- Rh₃Ta, (0001)-oriented slab, about 11 Å thick, with Co for the outermost Rh: HSE12s computed bandgap energy 0.00 eV
- Ba3Mg4La (P4/mmm), (110) surface, 8.8 Å film: HSE06 hybrid DFT computed bandgap energy 0.00 eV